Calculated properties

| crystal | system | functional | remark | apparent activation energy relative to the separated reactants [eV] | energy barrier with respect to the adsorbed state [eV] | reaction energy to the adsorbed products, relative to the separated reactants [eV] | E(separated products) − E(separated reactants) [eV] |
|---|---|---|---|---|---|---|---|
| methyl-functionalized amorphous SiO2 (model of SiOCH) with 2.8 Si-CH3/nm² and 1.4 OH/nm² | reaction [C2H3O2]* + Ta(NMe2)5 → NMe2* + [C2H3O2]Ta(NMe2)4 (Ta(NMe2)5 = pentakis(dimethylamido)tantalum) at a full inhibitor layer of acetic acid (bound by AcOH + OH* → C2H3O2* + H2O; 0.7 per nm²), 1.45 nm² cell | optB88-vdW//r2SCAN+rVV10 | not checked against measurements; one patch of a glass that a learned potential made; the slab may have a lower form | 1.13 | 2.07 | -1.96 | -0.80 |